Crystal, System, Functional, Remark, d_min(O–Zr) [Å], max. O-Zr bond distance [Å], d(O–Si_ads) [Å]
"fluorinated monoclinic ZrO2(001), with 7.5 bridging F per nm²", "surface O atom (bonded to 2 Zr, and to Si of the adsorbate; level with the adsorbate-free surface's top heavy atom) beside reacted SiMe3Cl (split into C3H9Si (on O) and Cl (on Zr)), coverage 0.93 per nm²", r²SCAN+rVV10, other products may be lower, 2.13, 2.15, 1.72